Task: estimate the RPA@r2SCAN result for Ir7Ga (Fm-3m).
Answer: heat of formation -0.1 eV per atom

Q: What does PET-MAD-S 1.6 (machine-learned potential) give for TlHCl (I4/mmm)?
A: The elastic modulus C44 is 0.85 GPa and the ν_H is 0.107.

Q: What does r²SCAN give for Zr3WO8 (P1)?
A: The calculated density is 7.087 g/cm3, the average nearest-neighbor distance is 2.053 Å, the cell parameter a is 5.081 Å, the b lattice parameter is 5.162 Å, the c-axis length is 5.317 Å and the mean Zr–neighbor distance (7 nearest neighbors) is 2.160 Å.

Task: estimate the r²SCAN result for AlSnSeS (Ima2).
Answer: density of states within about 0.4 eV of the Fermi energy 0.292 states/eV per atom, highest Γ-point phonon frequency of the simulation cell 468.5 cm-1 and ΔE_mix vs. I4/mcm AlSnS2 and I4/mcm AlSnSe2 -0.457 meV/atom